Simulation summary

bixbyite indium sesquioxide in Ia3̄, (Al_In–Zn_In) defect complex, charge 0, spin 1/2, on the In site with 6 O at a mean 2.18 Å and the In site with 6 O at a mean 2.19 Å, about C1 symmetry, nucleus: In with 6 O at 2.13 to 2.27 Å, 4.89 Å from the atom with the most spin
functional: r2SCAN on HSE06 geometries
remark: a lower, rearranged state exists; the isotropic part lacks core polarization
indium-115 isotropic HFC constant: -32.7 MHz
¹¹⁵In anisotropic HF coupling A_aniso (A∥ = A_iso + 2A_aniso): 1.23 MHz